First-principles data

Q: What does DD-RSH-CAM with spin-orbit coupling give for orthorhombic ordered ZnTe0.5S0.5 [#26]?
A: The calculated electronic band gap is 2.51 eV.
Experiment gives ZnTe0.5S0.5 (alloy) a band gap of 2.36 eV.

Task: estimate the PBE result for monoclinic Ba3MgSi2 [#11].
Answer: calculated electronic band gap 0.00 eV

Task: estimate the HSE06 result for pyrite-type osmium disulfide [#205].
Answer: calculated electronic band gap 0.77 eV
Measurements on it find an optical gap of 2.0 eV (298 K).

Q: What does HSE06 give for tetragonal SrAgP [#109]?
A: The calculated electronic band gap is 0.59 eV.

Task: estimate the r²SCAN+rVV10 result for monoclinic lithium indium chloride [#12].
Answer: calculated electronic band gap 4.11 eV

Task: estimate the DD-RSH-CAM result for monoclinic KAlSi3O8 [#8].
Answer: calculated electronic band gap 10.06 eV

Q: What does PBE give for KSe [P-62m]?
A: The calculated electronic band gap is 0.72 eV.

Q: What does r²SCAN+rVV10 give for orthorhombic CsNa2TaS4 [#40]?
A: The calculated electronic band gap is 3.14 eV.